First-principles data

Ca4Ti3SnSi4O20 [P-1] by DFT-r2SCAN → highest infrared-active longitudinal optical mode frequency 1014 cm-1
SrSnS2 [P21/c] by r²SCAN+rVV10 → specific isochoric heat capacity cv at T = 298 K 0.348 kJ/(kg K)
Ba4Cu3ScO9 [#223] by DFT-r2SCAN → DOS-weighted average phonon frequency ωav 269 cm-1, Debye temperature from the mean phonon frequency 516 K, largest gap in the phonon spectrum 92 cm-1, zero-point vibrational energy (ZPVE) 50.0 meV/atom, specific isochoric heat capacity cv at T = 298 K 0.388 kJ/(kg K)
Cs3BAs2 [C2/c], electrons by HSE06 + SOC → Seebeck coefficient α for a doping density of 1e+18/cm³ at 900 K -665 μV K⁻¹, Seebeck coefficient α for a doping density of 1e+19/cm³ at 900 K -467 μV K⁻¹, Seebeck coefficient α for a doping density of 1e+20/cm³ at 900 K -273 μV K⁻¹, Seebeck coefficient α for a doping density of 1e+21/cm³ at 900 K -94 μV K⁻¹
Ba2ZnTeO6 [#225], positive charge carriers (holes) by r²SCAN + SOC → maximum S²σ/τ at 300 K 32 ×10¹⁰ W/(m K² s), maximum S²σ/τ at 600 K 52 ×10¹⁰ W/(m K² s), maximum S²σ/τ at 900 K 58 ×10¹⁰ W/(m K² s)
Ho2SiO5 [P21/c] by DFT-r2SCAN → rate of change of the top mode's frequency with pressure 7.4 cm-1/GPa, Grueneisen coefficient of the highest-lying vibrational mode 1.07, lowest mode Grüneisen constant from 50 cm-1 upwards -3.0, bulk modulus B 152 GPa
Ba2Sb [#139] by PBEsol + SOC → superconducting energy gap 0.39 meV, spread in the pairing gap Δ 150 %, London length λL 120 nm, coherence length in the superconducting state 92 nm, electronic specific heat coefficient γ including electron-phonon enhancement 9.9 mJ/(K² mol of formula units), Fermi-level density of states g(EF) summed over spin 0.79 per eV per atom
Cu6ZnGa [#187] by DFT-r2SCAN → resistivity ρa at T = 300 K 5.2 μΩ·cm, c-axis resistivity at 300 K 3.5 μΩ·cm